DFT results

With r2SCAN, we obtain for a Re-for-Y substitution (ReY) in YAl3N4 (Cm) (atomically ordered alloy) a Q_Bader(Re), q = +4 of 2.30 e, a Q_Bader(Re), q = +3 of 2.08 e, a Q_Bader(Re), q = +2 of 1.84 e and a Q_Bader(Re), q = +1 of 1.53 e. Calculations on an ordered monolayer of the amine C8H19N (R-NH2 → RNH2*, R = octyl) on clean Ir(111) (4.49 molecules/nm², 2 per cell) with rev-vdW-DF2 (remark: this kind of calculation missed its lab check; such tilts were far too large) yield a mean tilt angle θ of the tails relative to the surface normal of 35.5 °. With B3LYP-D4/C-PCM, we obtain for the intermediate in the aqueous oxidation of the Si-Si bond of SiH-Si at a corner of a ten-atom cage cut from silicon and capped with H, as on a (111) face (a cluster model of silicon) by peracetic acid with HF (3 further explicit waters, etchant at 1 mol/L, its parts already together, multistep oxidation; at this point: adduct) a Si(central)–Si(leaving) bond length of 2.360 Å, a Si-O bond length (entering group) of 1.953 Å and an angle subtended at the central atom by the added group and the leaving group of 83 °. Calculations on the aqueous conversion of [Co(SO4)(OH)(H2O)4] (octahedral, singlet, ligand bound by 1 sulfuryl O) to [Co(SO4)(OH)(H2O)3] (octahedral, singlet, ligand bound by 2 sulfuryl O) (balanced by liquid water; ligand, in any protonation state: sulfate) with r2SCAN-D4/SMD//B3LYP-D4 with no outer waters (remark: not checked against measurements) yield a standard ΔG at 25 °C of 9.2 kJ mol⁻¹. With RPBE on r2SCAN geometries, we obtain for substitutional Pt on the Ta site in amorphous TaC (mean value over the sites sampled) (remark: not checked against measurements; a learned potential made the glass; some hops don't start from their lowest state; only 2 sites gave a value; sites were chosen for an easy hop of the host's atom) an E_b(solute–V_Ta), neighbouring pair, positive for attraction of -0.16 eV. With B2GP-PLYP-D3(BJ)//ωB97X-D3(BJ), we obtain for the gas-phase dissociative ionization of WCl5(py) forming the WCl5⁺ ion and neutral pyridine plus 2 e⁻ (py: pyridine) (remark: not checked against measurements) a minimum energy thermochemically required for the reaction at 0 K of 9.85 eV. With HSE06 on r2SCAN geometries, we obtain for a Zn atom (bonded to 3 O at 1.86 to 1.90 Å) in non-crystalline Ga-Zn oxide of metal composition Ga:Zn = 2:1 (sample 8, generated by quenching, no defect introduced) (remark: such values missed their lab check; a learned potential made the glass) a nuclear quadrupole coupling constant C_Q of ⁶⁷Zn of 58.4 MHz. Calculations on the reaction O-Zr(NEtMe)3* + H2O → O-Zr(NEtMe)2(OH)* + HNEtMe (co-reactant's ligand exchange; following O-H* + Zr(NEtMe)4 → O-Zr(NEtMe)3* + HNEtMe; the grafted Zr is bonded to one O and one OH of the surface) on hydroxylated hexagonal La2O3(0001) (10.0 OH nm⁻²) (1.20 nm² surface cell) with ωB97M-V//r2SCAN+rVV10 (remark: r2SCAN+rVV10 missed its lab check on barriers; a higher saddle may lie on the way; the barrier may be largely the molecule's release from another site; the saddle covers only a later part of the step; the saddle covers only part of the step) yield an activation energy of the reverse reaction starting from the adsorbed products of 0.71 eV.